Calculated properties

InAlP2 (indium aluminum phosphide) in #24 by r²SCAN → shear modulus μ 42 GPa, modulus of elasticity 107 GPa
Zr4In2N in I41/amd by r²SCAN → shear modulus μ 57 GPa, modulus of elasticity 148 GPa
MnFeO3 in Ibca by r2SCAN+U → shear modulus μ 81 GPa, modulus of elasticity 212 GPa
Li2Sc2CO2 in #166 by PBEsol → shear modulus μ 103 GPa, modulus of elasticity 246 GPa
K7WMo7O24 (potassium tungsten molybdenum oxide) in #160 by r²SCAN → shear modulus μ 128 GPa, modulus of elasticity 320 GPa
CaCu6O8 (calcium copper oxide) in #225 by r²SCAN → shear modulus μ 45 GPa, modulus of elasticity 123 GPa
YSF in P-6m2 by r²SCAN → shear modulus μ 50 GPa, modulus of elasticity 131 GPa
CuAu2NbTe4 (copper gold niobium telluride) in #111 by r²SCAN → shear modulus μ 20 GPa, modulus of elasticity 49 GPa